Calculated properties

formula & case & theory & remark & result \\
\hline
monoclinic zirconia & manganese on the zirconium site (Mn$_{\mathrm{Zr}}$), charge +1, spin 2, about C1 symmetry, nucleus: O with 1 Mn at 2.05 Å and 2 Zr at 2.36 to 2.37 Å, 2.05 Å from the atom with the most spin & DD-PBE0 on HSE06 geometries & - & isotropic ¹⁷O hyperfine constant A$_{iso}$ -11.6 MHz; electron–nuclear dipolar coupling constant T for ¹⁷O (A∥ = A$_{iso}$ + 2T) -31.5 MHz; oxygen-17 quadrupole coupling constant (QCC) -13.2 MHz; Voronoi atomic spin population ρ 0.844 electrons \\
amorphous indium gallium zinc oxide with an atomic ratio of In:Ga:Zn = 3:1:1 & Ga atom (bonded to 4 O; 1.80 Å from the defect) at an O vacancy (charge +2; the missing O was bonded to 2 In and 1 Ga; nearest metals Ga at 1.8 Å, In at 2.0 Å, In at 2.5 Å, In at 3.4 Å and Zn at 3.5 Å) & r2SCAN meta-GGA & not checked against measurements; a learned potential made the glass; includes a lasting rearrangement of the glass; without the cell's charged background, about 0.2 eV higher per unit of positive charge; with the core hole its sign may differ & initial-state ΔBE(Ga 1s) vs. the Ga mean in the defect-free film 0.55 eV; initial-state ΔBE(Ga 1s) vs. the same atom without the defect 0.37 eV \\
homogeneous gas reaction in which MoH$_{3}$Cl and AlH$_{3}$ swap ligands to yield MoH$_{4}$ and AlH$_{2}$Cl & - & ωB97X-D3(BJ) & - & Mo–Cl interatomic distance for the bond that reacts in the first reactant 2.23 Å; MBO of the reacting Mo–Cl bond in reactant 1 1.09; Hirshfeld charge of Mo in the first reactant 0.55 e; r(Al-H) for the reacting bond of reactant 2 1.59 Å; MBO of the reacting Al–H bond in reactant 2 0.95; q$_{Hirshfeld}$(Al) in reactant 2 0.49 e \\
aqueous [Ga(CH2N5)(CH3N5)(OH)2(H2O)] & trigonal bipyramidal, singlet, ligand bound by 2 ring N, protonated at ring N; ligand, in any protonation state: 5-aminotetrazolate & B3LYP-D4/C-PCM with 12 explicit outer waters & - & average Ga–N bond distance to the ligand ring 2.034 Å; d$_{avg}$(Ga–OH) 1.863 Å; Ga–water bond distance (avg.) 2.140 Å; number of H-bonds donated to outer-shell waters 4; number of hydrogen bonds accepted from outer-sphere water molecules 7 \\
baddeleyite-type hafnium oxide & palladium on the hafnium site (Pd$_{\mathrm{Hf}}$), charge +1, spin 1/2, about C1 symmetry, nucleus: Hf with 7 O at 2.04 to 2.32 Å, 2.32 Å from the atom with the most spin & PBEsol on HSE06 geometries & - & Voronoi atomic spin population ρ -0.008 electrons \\
amorphous In-Ga oxide (In:Ga = 1:5) & Ga atom (neighbours O at 1.83, 1.90, 2.12 and 2.23 Å; H at 1.58 Å; nearest metal Ga at 2.86 Å; 1.58 Å from the defect) at an O vacancy holding one H (charge +1; as H on metal; the missing O was bonded to 3 Ga; nearest metals Ga at 2.0 Å, Ga at 2.1 Å, Ga at 2.2 Å, In at 3.5 Å and In at 3.7 Å) & HSE06 on r2SCAN geometries & such values missed their lab check; a learned potential made the glass & NQCC C_Q for Ga-71 32.1 MHz; η$_{Q}$ 0.23 \\
amorphous oxide of Ga and Zn in the atomic ratio 1:1 & Ga atom (bonded to 4 O at 1.80 to 1.95 Å), quenched structure 8, no defects & HSE06 on r2SCAN geometries & such values missed their lab check; a learned potential made the glass & NQCC C_Q for Ga-71 -21.8 MHz \\
Ge(100)-(2×1) passivated with one F per dimer atom (two per dimer) & etch step (*Ge)2GeF2 + Br(g) → (*Ge)GeBrF2 + *Ge• (Br• breaking the Ge-Ge back bond; once the site has reacted with 1 F2), lateral cell area of 1.28 nm² & RPBE//r2SCAN+rVV10 & not checked against measurements; a structure isn't fully relaxed; its electronic state is in doubt; without the halogen atom's spin-orbit coupling & ΔE from the separated reactants to the product -1.01 eV \\